Computed values

Within DFT (PBEsol), a neutral missing sulfur atom (v$_\text{S}$) (site 2 of 3) in ordered K$_{1.5}$Na$_{1.5}$BS$_{3}$ (P$\bar{1}$) (28-site supercell) is found to have an average outward displacement of the defect's nearest neighbors of -0.006 Å and a maximum atomic displacement in the host lattice of 0.346 Å.
A neutral missing nitrogen atom (v$_\text{N}$) in ordered Zr$_{0.5}$Ti$_{0.5}$N (R$\bar{3}$m) (28-site supercell) was studied in DFT-LDA, where its average outward displacement of the defect's nearest neighbors equals 0.086 Å and its maximum atomic displacement in the host lattice equals 0.121 Å.